Formula	Symmetry	Case	Functional	Result
Mn2MgSi4O12	P-1, triclinic	-	r²SCAN+U+rVV10	shear elastic modulus 35 GPa; elastic modulus 89 GPa
SnPbNi3	Pnma, orthorhombic	-	r2SCAN	net magnetic moment μ 0.0 μB per atom
HgMn3O7	P-1	-	r²SCAN+U	ΔH_f -1.6 eV atom⁻¹
RaSe3S4	P3, trigonal	-	r²SCAN+rVV10	net magnetic moment μ 0.0 μB per atom
Os3FeMn(001)	Cmcm, orthorhombic	slab: large	r2SCAN	meta-GGA (r2SCAN) adsorption energy for *O -0.87 eV; difference in adsorption energies (N minus O) at the r²SCAN level -0.34 eV
Nb4InBi	P4mm	-	r²SCAN+rVV10	ΔH_f 0.1 eV atom⁻¹
SrCoGe3	I4mm	-	r2SCAN	theoretical E_g 0.0 eV
ZnMg4O5	I4/m, tetragonal	-	r2SCAN	V/N 9 Å³ per atom
Pd5Mn2I	P-4m2, tetragonal	-	r2SCAN	net magnetic moment μ 0.0 μB per atom
HfZn12Sr26O40(010)	Cm, monoclinic	-	r2SCAN	ionization potential (IP) 2.9 eV
ZrCuCsSe3	Cmcm, orthorhombic	-	DD-r²SCANH with spin-orbit coupling	theoretical E_g 1.1 eV
MnCoN2(110)	I-42d, tetragonal	-	r2SCAN	workfunction 4.7 eV
Sn7Ge3O20	Cmmm, orthorhombic	-	r2SCAN	ΔH_f -1.8 eV atom⁻¹
AuFeSe2	Pna21, orthorhombic	-	r2SCAN	D_calc 7.19 g/cm^3; energy relative to competing phases 90 meV/atom; E_coh 3.49 eV atom⁻¹
Cu7ScAl6O14	R-3	N on O's site	the study of a defect (r²SCAN, against HSE06's band edges, with one trapped carrier's self-interaction removed)	E_form (mid-gap Fermi level, growth conditions favoring the defect) 3.31 eV
Ti2AuB3	P-3m1	-	r2SCAN	net magnetic moment μ 0.0 μB per atom